As on Si's site next to vanadium (V, which isn't a vacancy) on Si's site in 4H-SiC (P63mc) (on the hexagonal site of Si and the quasi-cubic site of Si, net spin 1 μB at charge +1 and 2 μB at charge 0) was studied in HSE06 (remark: such values missed their lab check), where its emission FWHM at 0 K for electron capture in charge state +1 equals 0.42 eV and its luminescence band width at 0 K for capture of a hole by the defect with charge 0 equals 0.42 eV.
Within r²SCAN, Sb on Y's site in cubic Y2O3 (Ia-3) (on the Y site with 6 O neighbours at a mean 2.28 Å, net spin 1 μB at charge -1 and 0 μB at charge -2) (remark: one charge is never the lowest (negative U); this method missed its lab check) is found to have a double acceptor level (1-/2-) above Ev of 3.51 eV and a double acceptor level (1-/2-) below Ec of 1.16 eV.
Within DD-RSH-CAM, a silicon substitutional on aluminum in gallium aluminum phosphide Ga₃AlP₄ (P4̄3m) (ordered alloy) (remark: this method missed its lab check) is found to have a highest thermodynamically stable charge state of 1 e and a minimum stable charge state of 0.00 e.
Within r²SCAN+rVV10//rev-vdW-DF2, HF* on Si-terminated tetragonal MoSi₂(112) with F* preadsorbed at 16.9 nm⁻² (lateral cell area: 1.24 nm²) (remark: the same calculation in rev-vdW-DF2 missed its lab check on clean surfaces; the surface itself rearranges; the layer has a lower arrangement that the search missed; may include a further rebuilding of the surface) is found to have an E_ads (negative if bound) of -0.31 eV and a shift in adsorption energy vs. the clean surface (positive if weaker) of 0.00 eV.
A germanium substitutional on gallium neighboring a manganese substitutional on gallium in hexagonal GaN (N↑ − N↓ equivalent to 3 μB at q = +2 and 4 μB at q = +1) was studied in DD-r²SCAN (remark: the pair isn't bound at some charges), where its mass-weighted displacement ΔQ between charge states +2 and +1 equals 1.36 amu^½ Å and its largest shift in atomic position between the relaxed +2 and +1 charge states equals 0.14 Å.
Within HISS, F occupying the oxygen site in a-InGaZnO₄ cooled from the melt at 270 K/ps (site-averaged, Fermi level at the conduction band minimum (n-type limit), ½F₂ and ½O₂ references) (remark: a learned potential made the glass; not checked against measurements; some of its traps are shallow in r2SCAN, and may ionise in a larger cell) is found to have an E_f (q = -1) of 0.25 eV.
Within r²SCAN, F at the Σ5 (310)[001] symmetric tilt grain boundary in fcc Al (most stable site, one solute atom per 1.01 nm²) is found to have a distance from the F solute to the nearest Al atom of 1.82 Å and a volume of the Voronoi polyhedron around the F solute of 17.0 Å³.
Within r²SCAN+rVV10, the HBr/α-Al₂O₃(11̄02) adsorption system (6.6 molecules nm⁻², initially clean surface) (A = 1.22 nm² per surface cell) (remark: a rebuilt layer, which a real surface needn't reach) is found to have a mean net atomic charge (Bader) before modification, surface O that gains 1 added H neighbors of -1.71 e, an average Bader charge on surface O atoms with 1 added H, after surface modification of -1.55 e, an average initial length of the O–Al back bonds left unbroken by the modification, for surface O atoms that bond to 1 added H of 1.854 Å and an avg. O-Al back bond length, modified surface, intact bonds, surface O with 1 added H of 1.948 Å.
Within transition-state theory with Eckart tunneling on r²SCAN-D4//ωB97X-D3(BJ), the ligand-exchange pathway from Ir(CH₃)₃F₃ + Al(CH₃)₃ to Ir(CH₃)₄F₂ + Al(CH₃)₂F in the gas phase (remark: not checked against measurements; part of the path wasn't followed, so the barrier may be higher; overstated, as the saddle lies below the reactants; the pair may be trapped as a complex; strong spin-orbit coupling is left out) is found to have a base-10 logarithm of the limiting high-pressure rate constant k∞ in cm³ molecule⁻¹ s⁻¹ at 100 °C of -9.5, a base-10 logarithm of the limiting high-pressure rate constant k∞ in cm³ molecule⁻¹ s⁻¹ at 200 °C of -9.5, a base-10 logarithm of the limiting high-pressure rate constant k∞ in cm³ molecule⁻¹ s⁻¹ at 300 °C of -9.8 and a base-10 logarithm of the limiting high-pressure rate constant k∞ in cm³ molecule⁻¹ s⁻¹ at 400 °C of -10.4.
An In atom (with a share of the trapped electrons; neighbours O at 2.10, 2.13 and 2.16 Å; nearest metal Ga at 2.65 Å; 1.34 Å from the defect) at an O vacancy (charge 0; the missing O was bonded to 1 In and 2 Ga; nearest metals In at 1.3 Å, Ga at 1.8 Å, Ga at 2.4 Å, In at 3.3 Å and Zn at 3.5 Å) in amorphous InGaZnO_x (In/Ga/Zn molar ratio 2/3/1) was studied in r²SCAN ΔSCF (remark: not checked against measurements; a learned potential made the glass), where its XPS chemical shift ΔEb of the In 3d level relative to its mean in the defect-free film equals -0.05 eV.
The band of the rock of CH2 bonded to C and Zn (mixed with the motion of the slab's own bonds; one mode per cell) at the reacting site after the step O-SiMe3* + ZnEt2 → O-ZnEt* + SiMe3Et (earlier: SiMe3(NMe2) binds at O-H and loses NMe2 as HNMe2) on alpha-cristobalite SiO₂ (101) surface carrying 4.9 × 10¹⁴ single silanols/cm² (A_cell = 1.6 nm²) was studied in PBEsol (remark: such values missed their lab check in r2SCAN+rVV10; the product may have lower forms; less sure, as it couples to atoms that were held), where its harmonic frequency equals 624 cm^-1.
A boron substitutional on oxygen in C-type La₂O₃ was studied in HSE06 (remark: r2SCAN misplaces the host's 4f levels; the host's gap may be too narrow), where its transition level (4+/2+) above Ev equals 3.43 eV and its transition level (4+/2+) below Ec equals 1.52 eV.
Within harmonic transition-state theory on r²SCAN+rVV10//rev-vdW-DF2, the reaction Ru(acac)2(CO)2* + O* → Ru(acac)2(CO)* + CO2* on Ru(10-15) (acac: acetylacetonate) (remark: the same calculation in rev-vdW-DF2 missed its lab check on barriers; a lower path, on which other bonds change too, may exist; the barrier may be far too high, as the path may not begin at the reactant's lowest pose; only an estimate, as no saddle converged) is found to have a log10 of the forward rate coefficient in s⁻¹ per surface site at 200 °C, for unit coverages of the reactants of -4.9, a log10 of the forward rate coefficient in s⁻¹ per surface site at 300 °C, for unit coverages of the reactants of -1.8, a log10 of the forward rate coefficient in s⁻¹ per surface site at 400 °C, for unit coverages of the reactants of 0.4 and a log10 of the reverse rate coefficient in s⁻¹ per surface site at 300 °C, for unit coverages of the reacting species of -16.4.
A chlorine substitutional on sulfur neighboring a niobium substitutional on molybdenum in 2H-MoS₂ (2H polytype, at the measured lattice, charge 0, atom: Mo with 5 S at 2.39 to 2.40 Å and 1 Cl at 2.47 Å, 2.5 Å from the defect) was studied in r²SCAN, where its net Bader charge on Mo in the ground state equals 1.22 e and its change in Mo Bader charge relative to the perfect crystal equals -0.02 e.
Within HISS, interstitial O near the a-Hf₀.₅Zr₀.₅O₂/a-SiO₂ interface (1.2 Å inside a-Hf₀.₅Zr₀.₅O₂ from interface 1, Zr coordination number 3 (q = +1) and 3 (q = -2)) (remark: one site in one model; a metastable level in HSE06; includes a wider rearrangement of the stack; the defect moves or rebonds away from this site; the same calculation in HSE06 missed its lab check) is found to have a -1/-2 CTL referenced to the VBM of amorphous Hf₀.₅Zr₀.₅O₂ of 1.71 eV.
the indium arsenide InAs (F4̄3m) (compressive loading in the [100] direction, uniaxial stress state) was studied in r²SCAN, where its ε_trans along [010] at ε_axial = −12% equals 4.8 %, its ε_trans along [010] at ε_axial = −14% equals 5.6 %, its ε_trans along [010] at ε_axial = −16% equals 6.5 %, its ε_trans along [010] at ε_axial = −18% equals 7.4 %, its ε_trans along [010] at ε_axial = −20% equals 8.3 % and its ε_trans along [010] at ε_axial = −22% equals 9.2 %.
Within RPBE//r²SCAN+rVV10, the reaction SnH4* → Sn vacancy + SnH4(g) at a top Sn atom (originally bonded to 5 O and 1 F) on rutile-structured SnO₂(110) after surface fluorination to 9.3 F/nm² (A = 1.29 nm² per surface cell) (remark: not checked against measurements; a state may be metastable; sensitive to the slab's thickness; the last uptake includes an O atom's return to its site) is found to have a desorption energy of the etching product of 0.35 eV.
A substrate-free layer, 0.87 nm thick, parallel to the (111) plane of titanium silicide TiSi₂ (Fddd) (a < b < c setting, 14 atomic layers, Si-terminated on both faces with the cut 0.28 Å above the next Si layer, ordered F adlayer of 4.4 atoms/nm² on the top face, 300 K, current along [101̄]) was studied in r²SCAN (remark: not checked against measurements), where its Sharvin conductance per width GSh/W at a Fermi-level offset of -0.2 eV equals 3.91 G₀/nm, its Sharvin conductance per width GSh/W at a Fermi-level offset of -0.1 eV equals 3.91 G₀/nm, its Sharvin conductance per width GSh/W at a Fermi-level offset of +0.1 eV equals 3.78 G₀/nm and its Sharvin conductance per width GSh/W at a Fermi-level offset of +0.2 eV equals 3.46 G₀/nm.
A Ga atom (bonded to 5 O at 1.89 to 2.07 Å) in amorphous Ga2O3 (defect-free, quenched sample 7) was studied in r²SCAN (remark: such values missed their lab check; a learned potential made the glass), where its nuclear quadrupole coupling constant C_Q of ⁷¹Ga equals -17.0 MHz and its EFG asymmetry parameter η equals 0.59.
the reaction Hf(NH)F3* → HfNF3* + H* on Hf/N-terminated HfN(100) was studied in harmonic transition-state theory on optB88-vdW//rev-vdW-DF2 (remark: the same calculation in rev-vdW-DF2 missed its lab check on barriers; the barrier may be too low, as DFT didn't follow the whole path), where its log₁₀ of the forward rate constant kf (s⁻¹) at 200 °C equals -1.1, its log₁₀ of the forward rate constant kf (s⁻¹) at 300 °C equals 1.5, its log₁₀ of the forward rate constant kf (s⁻¹) at 400 °C equals 3.3 and its log10 of the reverse rate coefficient in s⁻¹ per surface site at 300 °C, for unit coverages of the reacting species equals 1.5.
Within rev-vdW-DF2, a bilayer of GaSe-type In2SeTe (Se-In-In-Te from the bottom) in AbbA BccB stacking (site order: bottom to top, uppercase = anion) (remark: not checked against measurements; sensitive to the choice of valence shells) is found to have a d_int (distance between the layers' facing atomic planes) of 3.082 Å.
Within rev-vdW-DF2, HCO adsorbed on the Mo(110) surface precovered with 7.1 × 10^14 CO/cm² (lateral cell area: 1.12 nm²) (remark: this method missed its lab check on clean surfaces; the layer rearranges into a higher form than its reference, and a lower one may exist) is found to have an E_f [CH₄(g)/H₂O(g)/H₂(g) reference] of 0.70 eV and a shift in adsorption energy vs. the clean surface (positive if weaker) of 0.51 eV.
Within rev-vdW-DF2, H at a subsurface interstitial site of Cu(100) (hydrogen overlayer of 15.4 atoms/nm² (9 per cell), most loosely bound atom at its most stable interstitial site within a depth of 2.15 Å, others left adsorbed) (remark: a host atom moved far off its site; metastable, as a structure with another adatom moved lies lower) is found to have a maximal host-lattice displacement u_max produced jointly by all H atoms in the cell of 1.37 Å and an energy needed to deform the host lattice to accommodate all H atoms in the cell of 0.80 eV.
Within r²SCAN+rVV10 with HSE06 band edges, an iron interstitial in rhombohedral Bi₂Te₃ (remark: a lower state may be missing; spin-orbit coupling matters here, and is left out; less sure for a partly filled d or f shell; a charge may not be stable; this method missed its lab check) is found to have a triple donor level (3+/2+) above Ev of 0.19 eV and a triple donor level (3+/2+) below Ec of 0.65 eV.
HfO₂ in the polar orthorhombic Pca2_1 structure with Y replacing 12.5% and Ti replacing 6.25% of the cations, charge-balanced by vacancies on 3.12% of the O sites (zero stress, single Hf₂₆Y₄Ti₂O₆₂ SQS, homogeneous polarization switching via Pbcm, O ions crossing the cation planes) was studied in HSE06 on r²SCAN+rVV10 geometries (remark: not checked against measurements; the polar phase is strongly distorted), where its polarisation switching barrier equals 166.4 meV per formula unit.
Within RPBE//rev-vdW-DF2, the reaction HiPr-amd* → iPr-amd* + H* on Al/Cu-terminated η2-CuAl(001) (axes b < c < a) (HiPr-amd: N,N'-diisopropylacetamidine, iPr-amd: N,N'-diisopropylacetamidinate) (remark: not checked against measurements) is found to have a ΔE_rxn (species adsorbed separately) of -0.63 eV.
Within r²SCAN, bulk ZnTe (F-43m) in which 1.56% of the tellurium sites are occupied by nitrogen (impurity density 2.8×10²⁰ cm⁻³) (neutral dopants in a periodic supercell, lattice constants fixed at the undoped r2SCAN+rVV10 values, without SOC) (remark: not checked against measurements) is found to have a dopant-induced shift of the lowest CBM sublevel of -0.327 eV, a spectral weight carried by the lowest level arising from the conduction-band-edge splitting of 53 %, a change in energy on doping of the second-lowest level arising from the conduction band edge splitting of 0.203 eV and an unfolded spectral weight of the second-lowest component of the split conduction band minimum of 41 %.
Within r²SCAN, an O atom (bonded to 4 In; 2.87 Å from the defect) at an O vacancy holding one H (charge -1; as H on metal; the missing O was bonded to 1 In, 1 Ga and 2 Zn; nearest metals Ga at 1.7 Å, Zn at 1.9 Å, Zn at 1.9 Å, In at 2.6 Å and Ga at 3.2 Å) in amorphous In-Ga-Zn oxide (In:Ga:Zn = 4:2:3) (remark: such values missed their lab check; a learned potential made the glass; metals trap two of the electrons, and in HSE06 such forms are almost never as stable as charge +1) is found to have an oxygen-17 quadrupolar coupling C_Q of -2.02 MHz and an EFG asymmetry parameter η of 0.89.
A substitutional aluminum atom neighboring a silicon interstitial in diamond cubic Si (Fd3̄m) (N↑ − N↓ equivalent to 1 μB at q = +2 and 0 μB at q = +1) was studied in HISS (remark: it has rearranged away from the named sites), where its mass-weighted displacement ΔQ between charge states +2 and +1 equals 0.27 amu^½ Å and its largest shift in atomic position between the relaxed +2 and +1 charge states equals 0.01 Å.
an intermediate species in the vapor-phase reaction between PtCl₂(CO)₂ and SiHCl₃ that yields Pt(SiCl₃)Cl(CO)₂ and HCl (singlet state, reacting bonds present: old Pt–Cl and new Pt–Si only) was studied in ωB97X-D3(BJ), where its hydrogen–chlorine distance for the bond that the reaction forms equals 2.70 Å and its H-Cl MBO (bond formed on reaction) equals 0.03.
a single Au adatom on Zn(0001) was studied in PBEsol (remark: the same calculation in r2SCAN+rVV10 missed its lab check on barriers), where its surface migration energy by the hopping mechanism, easiest direction equals 0.101 eV and its activation energy for adatom exchange with a surface atom equals 0.618 eV.
a regular Si atom (as a self-trapping site) near the interface of amorphous HfO2 on amorphous SiO2 (z = 2.2 Å into a-SiO₂ (z = 0 at interface 1), bonding neighbors: 4 O) was studied in TASK (remark: one site in one model; the same calculation in HSE06 missed its lab check), where its 0/-2 CTL referenced to the VBM of amorphous HfO₂ equals 5.31 eV.